Calculated properties

- triclinic C$_{10}$H$_{12}$N$_{2}$O$_{2}$ in P$\bar{1}$, #2: r2SCAN+rVV10 electron DOS effective mass 8.8 mₑ, effective DOS N$_{c}$ (T = 300 K) 6.5e+20 per cm³, energy separation between the two lowest conduction bands 0.04 eV, hole mass 3.7 mₑ, hole density-of-states effective mass 5.4 mₑ, effective valence band density of states (300 K) 3.1e+20 per cm³
- MoPd2Au in P4/mmm: r²SCAN interband contribution to ε$_{2}$ at 3 eV 20, interband contribution to ε$_{2}$ at 5 eV 6.5
- monoclinic La$_{13}$Gd$_{3}$O$_{24}$ in C2, #5: r²SCAN net magnetization 0.11 T
- cubic Fe$_{2}$MnAl in F$\bar{4}$3m, #216: r²SCAN G-modulus 67.7 GPa, Young's modulus 177 GPa, Poisson's ratio ν 0.31, density 6.39 g cm⁻³, bulk modulus 152 GPa, elastic anisotropy index Aᵁ 3.2
- Sr3CaAu in Cm: r²SCAN average QTAIM atomic volume of Sr 39.6 Å^3, average QTAIM atomic volume of Ca 37.4 Å^3, average QTAIM atomic volume of Au 57.2 Å^3
- triclinic C$_{7}$H$_{5}$Cl$_{2}$FN$_{2}$O$_{3}$ in P$\bar{1}$, #2: r2SCAN+rVV10 shifted to the HSE06 gap n (λ = 589 nm, E at 21° to a) 1.57, refractive index at 589 nm in a direction 37° from the b axis 1.85, refractive index at 589 nm at 44° to the c axis 1.94
- orthorhombic GdPoAt in Pmmn, #59: r2SCAN+rVV10 effective mass of electrons in the layer plane 1.0 mₑ, electron DOS effective mass 1.9 mₑ, effective DOS N$_{c}$ (T = 300 K) 6.6e+19 per cm³, energy distance to the next-lowest conduction band with the same spin orientation 0.00 eV, hole mass 0.56 mₑ, hole mass m$_{h}$ along the layers 0.37 mₑ
- hexagonal RbCdP in P6$_{3}$/mmc, #194: r2SCAN+rVV10 shifted to the HSE06 gap theoretical optical absorption onset relative to E$_{g}$ 0.02 eV, direct optical absorption onset E$_{onset}$ at 10 μm⁻¹ 1.81 eV, 589 nm absorption coefficient due to k-conserving transitions 12 per μm, ideal solar cell efficiency η (thickness L = 0.5 μm, direct absorption) 30.5 %